Calculated properties

Compound	Space group	Method	Bulk modulus [GPa]	observed
monoclinic Nb2O5	#14	DFT-r2SCAN	136	-
trigonal Ti7Mg14O12N9	#164	DFT-PBEsol	196	-
wurtzite SiC	-	r²SCAN+rVV10	230	SiC (phase not stated): bulk modulus 224 GPa
monoclinic TiHfZn2N4	#7	DFT-r2SCAN	162	-
orthorhombic CuPtNiFe	#47	DFT-r2SCAN	205	-
monoclinic Ga2CaO4	-	DFT-r2SCAN	86	-
ZnAl2SiN4	P-42m	DFT-r2SCAN	217	-
cubic InCa2Sb13	#225	r²SCAN+rVV10	55	-
orthorhombic BiRhSm	#62	DFT-r2SCAN	103	-
tetragonal AgK2	#140	DFT-r2SCAN	11	-
monoclinic NbP2	#12	DFT-PBEsol	167	-
Na2AgAl4Si2	P4/nmm	DFT-r2SCAN	52	-